First-principles data

| Formula | Symmetry | System | Functional | Remark | Result |
|---|---|---|---|---|---|
| ordered InTe$_{0.5}$Se$_{0.25}$S$_{0.25}$ | - | 2D sheet, -1.5% uniaxial strain along a shortest lattice vector | HSE06@PBE | doubtful | CBM depth below vacuum 4.0 eV |
| potassium hexafluoromolybdate(III) | Fm-3m, #225 | - | HSE06@PBE | - | highest spin moment of any atom 2.457 Bohr magnetons |